DFT results

* Sb_Si at the coincidence-site interface between C54 TiSi2(001) and TiN(111) terminated by Ti, one solute atom per 1.38 nm², matched at 7:19 surface cells, rotated by 4.2°, TiN strained by -3.1% and -3.6%, with a the shortest axis and c the longest: r²SCAN (remark: this method missed its lab check; an idealized interface, with no sites tried inside the TiN; may not be fully relaxed; the host has moments that may be an artifact; the interface was relaxed in a higher electronic state; the conductor would break within itself first) Rice-Wang strengthening energy per solute atom (positive = strengthening, negative = embrittling), solute remaining on the TiSi2 surface -1.06 eV, change in interfacial work of separation ΔW_sep per area, solute on the TiSi2 side after fracture -0.12 J/m²
* Hf at the Σ5 (001) twist grain boundary in fcc Rh, one solute atom per 0.72 nm²: RPBE (remark: only its sign in r2SCAN was checked against measurements) change in ideal work of separation per segregant atom, Rice-Wang thermodynamic model, segregant remaining at its as-fractured site (negative if embrittling) 0.45 eV
* Ni impurity at the fcc Cu Σ9[1-10](111)/(-1-15) asymmetric tilt grain boundary, 1.00 nm² per solute atom: GGA-PBEsol (remark: only its sign in r2SCAN was checked against measurements) change in Griffith work of interfacial separation per solute atom (Rice-Wang, negative if embrittling), solute at the energetically preferred site on either fracture surface 0.01 eV
* P at the Ir/TaN coincidence phase boundary, (111) plane of Ir against the N-terminated (0001) plane of WC-type TaN, one impurity atom per 1.02 nm², near-coincidence match of 16:13 surface cells, in-plane rotation 13.9°, misfit accommodated by straining TaN 2.7% and 2.7%: r²SCAN (remark: this method missed its lab check; an idealized interface, with no sites tried inside the TaN; the fracture surfaces are metastable) free-surface minus interface segregation energy per solute atom (Rice-Wang, negative = embrittling), with the solute on the Ir fracture surface -0.94 eV, Δ(2γ_int), solute on the Ir fracture surface -0.15 J/m²
* Ta substituting for Sc at the Σ5 (310)[001] symmetric tilt grain boundary in L1_2-Al3Sc, 1.06 nm² per solute atom: RPBE (remark: not checked against measurements) change in Griffith work of interfacial separation per solute atom (Rice-Wang, negative if embrittling), solute at the energetically preferred site on either fracture surface 0.14 eV
* As on an interfacial Si site (coincidence interface, Si-terminated NiSi2(111) / Ta-terminated WC-type TaN(0001)), one impurity atom per 0.88 nm², near-coincidence match of 7:12 surface cells, in-plane rotation 10.9°, misfit accommodated by straining TaN -1% and -1%: RPBE (remark: the same calculation in r2SCAN missed its lab check; an idealized interface, with no sites tried inside the TaN; the conductor would break within itself first) Rice-Wang strengthening energy per solute atom (positive = strengthening, negative = embrittling), solute remaining on the TaN surface -2.32 eV
* Sn at the coherent interface of Ir(111) with Ru(0001), one solute atom per 0.77 nm², matched at 1:1 surface cells, rotated by 0°, Ru strained by 0.5% and 0.5%: RPBE (remark: the same calculation in r2SCAN missed its lab check; an idealized interface, with no sites tried inside the Ru; the conductor would break within itself first) free-surface minus interface segregation energy per solute atom (Rice-Wang, negative = embrittling), with the solute on the Ir fracture surface -2.09 eV
* Mg substituting for Si at the (131) twin boundary in C54 TiSi2, one solute atom per 0.73 nm², with a the shortest axis and c the longest: r²SCAN (remark: not checked against measurements) change in Griffith work of interfacial separation per solute atom (Rice-Wang, negative if embrittling), solute at the energetically preferred site on either fracture surface -1.01 eV, work of separation with solute minus that without, per area (solute at the most stable site of either fracture surface) -0.22 J/m², solute segregation energy to the free surface of TiSi2, substitutional bulk reference, most favourable site on either fracture surface (negative favours segregation) -1.72 eV
* interfacial W in the Ir(111)/N-TiN(111) coincidence interface (N-terminated TiN), one impurity atom per 1.02 nm², near-coincidence match of 16:13 surface cells, in-plane rotation 13.9°, misfit accommodated by straining TiN 0.8% and 0.8%: r²SCAN (remark: this method missed its lab check; an idealized interface, with no sites tried inside the TiN) free-surface minus interface segregation energy per solute atom (Rice-Wang, negative = embrittling), with the solute on the Ir fracture surface -0.21 eV, Δ(2γ_int), solute on the Ir fracture surface -0.03 J/m²
* Ti solute atom at a CSL interface of Cu(111) and Mo(110), one impurity atom per 1.11 nm², near-coincidence match of 10:8 surface cells, in-plane rotation 5.3°, misfit accommodated by straining the molybdenum 0.3% and -1.7%: r²SCAN (remark: this method missed its lab check; an idealized interface, with no sites tried inside the Mo; the conductor would break within itself first) free-surface minus interface segregation energy per solute atom (Rice-Wang, negative = embrittling), with the solute on the Cu fracture surface 0.46 eV, Δ(2γ_int), solute on the Cu fracture surface 0.07 J/m²
* coherent Rh(111)/Ru(0001) interface doped with Co, one impurity atom per 0.75 nm², near-coincidence match of 1:1 surface cells, in-plane rotation 0°, misfit accommodated by straining the ruthenium -0.6% and -0.6%: RPBE (remark: the same calculation in r2SCAN missed its lab check; an idealized interface, with no sites tried inside the Ru; the conductor would break within itself first) free-surface minus interface segregation energy per solute atom (Rice-Wang, negative = embrittling), with the solute on the Ru fracture surface 0.67 eV
* Ta at the coincidence interface of Cu(111) with Ta-terminated trigonal Ta2N(0001), one impurity atom per 0.72 nm², near-coincidence match of 13:9 surface cells, in-plane rotation 13.9°, misfit accommodated by straining Ta2N -1.2% and -1.2%: GGA-PBEsol (remark: the same calculation in r2SCAN missed its lab check; an idealized interface, with no sites tried inside the Ta2N; the conductor would break within itself first) Rice-Wang strengthening energy per solute atom (positive = strengthening, negative = embrittling), solute remaining on the Ta2N surface 1.08 eV
* Ru replacing W at the coincidence heterointerface of the tetragonal polymorph of WSi2, (110) face, and the N-terminated (111) face of TiN, one impurity atom per 0.71 nm², near-coincidence match of 4:9 surface cells, in-plane rotation 0.2°, misfit accommodated by straining TiN 1.2% and 0.4%: r²SCAN (remark: this method missed its lab check; an idealized interface, with no sites tried inside the TiN; the fracture surfaces are metastable) Rice-Wang strengthening energy per solute atom (positive = strengthening, negative = embrittling), solute remaining on the WSi2 surface -0.25 eV, change in interfacial work of separation ΔW_sep per area, solute on the WSi2 side after fracture -0.06 J/m²
* C in an interstitial site at the Si-terminated CoSi2(111)–Ru(0001) coincidence boundary, one impurity atom per 0.86 nm², near-coincidence match of 7:13 surface cells, in-plane rotation 5.2°, misfit accommodated by straining the ruthenium 2% and 2%: r²SCAN (remark: this method missed its lab check; an idealized interface, with no sites tried inside the Ru; it's nearly two separate defects in one place; the conductor would break within itself first) Rice-Wang strengthening energy per solute atom (positive = strengthening, negative = embrittling), solute remaining on the CoSi2 surface 0.91 eV, change in interfacial work of separation ΔW_sep per area, solute on the CoSi2 side after fracture 0.17 J/m²
* As at the coincidence interface of Cu(111) with β-Si3N4(0001), one solute atom per 0.50 nm², matched at 9:1 surface cells, rotated by 0°, Si3N4 strained by -0.3% and -0.3%: GGA-PBEsol (remark: the same calculation in r2SCAN missed its lab check; an idealized interface, with no sites tried inside the Si3N4; the conductor would break within itself first; the fracture surfaces are metastable; holds only for this coverage, as the guest rebuilds the face; includes a transfer of charge that parted faces wouldn't have) Rice-Wang strengthening energy per solute atom (positive = strengthening, negative = embrittling), solute remaining on the Si3N4 surface -0.05 eV
* F at the Cu/TaN coincidence phase boundary, (111) plane of Cu against the N-terminated (0001) plane of WC-type TaN, one impurity atom per 0.66 nm², near-coincidence match of 4:3 surface cells, in-plane rotation 30°, misfit accommodated by straining TaN -0.6% and -0.6%: r²SCAN (remark: this method missed its lab check; an idealized interface, with no sites tried inside the TaN; the fracture surfaces are metastable; the host has moments that may be an artifact) free-surface minus interface segregation energy per solute atom (Rice-Wang, negative = embrittling), with the solute on the Cu fracture surface -1.77 eV, Δ(2γ_int), solute on the Cu fracture surface -0.43 J/m²
* Ti substituting for Al at the Σ5 (210)[001] symmetric tilt grain boundary in CsCl-type RuAl, one solute atom per 1.19 nm²: RPBE (remark: not checked against measurements) change in Griffith work of interfacial separation per solute atom (Rice-Wang, negative if embrittling), solute at the energetically preferred site on either fracture surface 0.10 eV
* Sn at the Σ5 (310)[001] symmetric tilt grain boundary in bcc W, one solute atom per 0.79 nm²: r²SCAN (remark: only its sign was checked against measurements) change in Griffith work of interfacial separation per solute atom (Rice-Wang, negative if embrittling), solute at the energetically preferred site on either fracture surface -2.99 eV, work of separation with solute minus that without, per area (solute at the most stable site of either fracture surface) -0.60 J/m²
* Ag solute atom at a CSL interface of Mo(110) and Ti(0001), one impurity atom per 1.05 nm², near-coincidence match of 15:14 surface cells, in-plane rotation 0.4°, misfit accommodated by straining the titanium 1.4% and -0.6%: r²SCAN (remark: this method missed its lab check; an idealized interface, with no sites tried inside the Ti; the partner has distorted; a lower, rearranged form isn't counted; the host has moments that may be an artifact) free-surface minus interface segregation energy per solute atom (Rice-Wang, negative = embrittling), with the solute on the Mo fracture surface -0.94 eV, Δ(2γ_int), solute on the Mo fracture surface -0.14 J/m²
* Ni at the coincidence-site-lattice interface Rh(111)/bcc Ta(110), one impurity atom per 0.75 nm², near-coincidence match of 6:5 surface cells, in-plane rotation 19.5°, misfit accommodated by straining the tantalum -0.4% and -2.4%: r²SCAN (remark: this method missed its lab check; an idealized interface, with no sites tried inside the Ta; the host has moments that may be an artifact; the conductor would break within itself first) free-surface minus interface segregation energy per solute atom (Rice-Wang, negative = embrittling), with the solute on the Rh fracture surface -0.11 eV, Δ(2γ_int), solute on the Rh fracture surface -0.02 J/m²
* Ru on the Si sublattice at the Σ5 (310)[001] symmetric tilt GB of NiSi2 with the fluorite structure, 0.92 nm² per solute atom: GGA-PBEsol (remark: not checked against measurements; may depend strongly on the coverage; the fracture surfaces are metastable; the cut leaves faces that lie above the crystal's plain ones) change in Griffith work of interfacial separation per solute atom (Rice-Wang, negative if embrittling), solute at the energetically preferred site on either fracture surface 0.30 eV
* Al solute atom at a CSL interface of Ir(111) and Ti(0001), one impurity atom per 1.02 nm², near-coincidence match of 16:13 surface cells, in-plane rotation 13.9°, misfit accommodated by straining the titanium 2.7% and 2.7%: RPBE (remark: the same calculation in r2SCAN missed its lab check; an idealized interface, with no sites tried inside the Ti; the interface's composition is only metastable; a lower structure may exist; the conductor would break within itself first) free-surface minus interface segregation energy per solute atom (Rice-Wang, negative = embrittling), with the solute on the Ti fracture surface 1.64 eV
* W substituting for Si at the coincidence interface of C54 TiSi2(001) with Si-terminated 3C-SiC(111), one solute atom per 0.59 nm², matched at 3:7 surface cells, rotated by 10.7°, SiC strained by 1.6% and 1%, with a the shortest axis and c the longest: GGA-PBEsol (remark: the same calculation in r2SCAN missed its lab check; an idealized interface, with no sites tried inside the SiC) Rice-Wang strengthening energy per solute atom (positive = strengthening, negative = embrittling), solute remaining on the TiSi2 surface 0.72 eV
* Zr substituting for Al at the (101)[010] symmetric tilt grain boundary in θ-CuAl2, one solute atom per 0.92 nm²: r²SCAN (remark: not checked against measurements; a lower structure of the clean boundary exists) change in Griffith work of interfacial separation per solute atom (Rice-Wang, negative if embrittling), solute at the energetically preferred site on either fracture surface 0.19 eV, work of separation with solute minus that without, per area (solute at the most stable site of either fracture surface) 0.03 J/m², solute segregation energy to the free surface of CuAl2, substitutional bulk reference, most favourable site on either fracture surface (negative favours segregation) -0.04 eV